Computed values

GFN1-xTB (tight binding) run on W3TiSe8 [P-6m2] finished: near-Fermi-level density of states (DOS, window half-width ≈ 0.4 eV) = 0.323 states/eV per atom
DFT (PBEsol) run on NiAg [Pmma] finished: near-Fermi-level density of states (DOS, window half-width ≈ 0.2 eV) = 1.395 states/eV per atom, Fermi-surface average of vF = 2.083 10⁵ m/s, degree of spin polarisation around EF = -52.84 %, Voigt–Reuss–Hill shear modulus = 39.86 GPa, VRH Young's modulus = 110.3 GPa, highest spin moment of any atom = 0.269 μB
SevenNet-l3i5 (machine-learned potential) run on YFe2CoC [P4/mmm] (remark: doubtful: the cell is unstable against strain in DFT) finished: stiffness matrix element C44 = 46.33 GPa, Hill-averaged Poisson ratio = 0.367, longitudinal wave velocity of the polycrystalline aggregate = 6.576 km s⁻¹, S-wave velocity of the polycrystalline material = 3.010 km s⁻¹, Debye temperature from elastic constants = 440.3 K
DFT (PBEsol) run on BaAl2O4 [P6322], -1.2% uniaxial strain along [0001] finished: strain energy = 1.393 meV atom⁻¹, applied uniaxial stress (σ > 0 for tension) = -2.342 GPa
r2SCAN meta-GGA run on Bi2TeO6 [Cmce], at p = 6 GPa finished: electron effective mass = 0.50 m₀
DFT (PBEsol) run on OsGa2 [Fddd] finished: V/N = 14.0 Å^3/atom
r2SCAN meta-GGA run on TaCuGa2 [P4/mmm] finished: near-Fermi-level density of states (DOS, window half-width ≈ 0.2 eV) = 0.206 states/eV per atom, Fermi-surface average of vF = 7.925 10⁵ m/s, Voigt–Reuss–Hill shear modulus = 83.57 GPa, VRH Young's modulus = 213.5 GPa, stiffness matrix element C11 = 256.9 GPa, stiffness matrix element C12 = 110.2 GPa
HSE06 hybrid DFT run on Ca3Ag2Ga [P4/mmm] (remark: without LO-TO splitting) finished: top zone-centre optical mode = 164 cm-1
r2SCAN+rVV10 run on Zr3PtS6Se2 [P3m1] finished: V/N = 22.9 Å^3/atom
HSE06 hybrid DFT run on ScPd5As [P4/mmm] finished: near-Fermi-level density of states (DOS, window half-width ≈ 0.2 eV) = 0.187 states/eV per atom, Voigt–Reuss–Hill shear modulus = 59.02 GPa, VRH Young's modulus = 157.4 GPa, stiffness matrix element C11 = 216.3 GPa, stiffness matrix element C12 = 141.8 GPa, stiffness matrix element C13 = 117.4 GPa
DFT (PBEsol) run on ordered Ba3Mo0.5W0.5O6 [R-3], +2% biaxial strain parallel to (10-10) finished: V/N = 18.3 Å^3/atom
r2SCANh run on ordered Cd0.8Hg0.2Se [I-4] finished: theoretical Eg (direct) = 1.162 eV
AM05 run on Yb2NiPdSb2 [P-4m2] (remark: doubtful: it includes the strain energy of another functional's geometry) finished: formation energy = -0.79 eV atom⁻¹
DFT (PBEsol) run on Au2Pd3NiIn2 [Amm2] finished: softest optical mode frequency at q = 0 (negative if unstable) = 59.56 cm-1
DFT-LDA run on C4H6O2 [Fdd2], at p = 2 GPa finished: theoretical band-gap energy = 4.52 eV
PET-OMat-S+D3(BJ) (machine-learned potential) run on Cu2GaAsSe4 [I-4] finished: softest optical mode frequency at q = 0 (negative if unstable) = 37.76 cm-1